zinc-blende AgBr / HSE06 / calculated band gap 2.4 eV; vs expt.: AgBr (Fm-3m): band gap = 2.8 eV (probably from optical gap)
SrC2 [C2/m] / r2SCAN / calculated band gap 0.7 eV
YbFeO3 [R3c] / HSE06 / calculated band gap 3.9 eV; vs expt.: YbFeO3 (orthorhombic, Pnma): optical gap = 2.1 eV
ScSnSbS5 [P21/m] / HSE06+D3 / calculated band gap 1.6 eV